DFT results

r2SCAN run on MgZnGa2 in Pnma finished: C11 = 109 GPa, C12 = 48.6 GPa, C13 = 34.6 GPa, C22 = 114 GPa, C23 = 38.7 GPa, C33 = 131 GPa